Calculated properties

With ωB97X-D3(BJ), we obtain for the transition state of the gas-phase reaction Ru(cymene) + Si(OH)(NH2)3 → RuH(OSi(NH2)3)(cymene) (singlet path; second reactant: a molecular model of a silanol on nitride; surface modeled: silicon nitride; cymene: p-cymene) (remark: another of the model's groups binds in the highest saddle, which may lie too low) an absolute value of the imaginary frequency of 1105 cm⁻¹, a bond length d_Ru–N of the additional bond between the two reacting species of 2.20 Å, a bond order (Mayer) of the additional Ru···N bonding interaction between the reactants of 0.40 and a Hirshfeld partial charge summed over the first reactant's atoms of 0.06 e. Calculations on a polar o-phase (Pca21) HfO2 (011) film with 8 layers of metal ions and vacuum on both sides (polar axis along c, clean surfaces, labeled by the as-cut polarization) with PBEsol on r²SCAN+rVV10 geometries (remark: not checked against measurements; the film left that phase as it relaxed, and what it became depends on the search) yield a slab energy in excess of the bulk crystal divided by the total area of both surfaces of 1.361 J/m^2, an E_rel (reference: bulk monoclinic P21/c) of 454.4 meV per cation and a vacuum level step across the film (positive-polarization side minus negative-polarization side) of 0.00 eV. Calculations on S substituting for Si at the coincidence interface of C54 TiSi2(001) with bcc Ta(110) (one impurity atom per 1.18 nm², supercell of 6:15 surface unit cells, 10.7° in-plane rotation, 1.6% and 0.2% strain applied to tantalum, indexed with a < b < c) with r2SCAN meta-GGA (remark: not checked against measurements; an idealized interface, with no sites tried inside the Ta) yield a ΔE_seg for the lowest-energy segregation site, bulk TiSi2 substitutional reference (negative = attractive) of -0.85 eV. With r²SCAN + T-matrix and Boltzmann transport, we obtain for an O dopant on an As site in zincblende gallium arsenide (q = +1, without phonon-carrier scattering) (remark: this method missed its lab check on dopants that give free carriers; the defect's scattering is probably a little low) a defect concentration for a 10% reduction in lattice thermal conductivity at 300 K of 6.8e+18 per cm³ and a defect concentration for a 50% reduction in lattice thermal conductivity at 300 K of 1e+20 per cm³.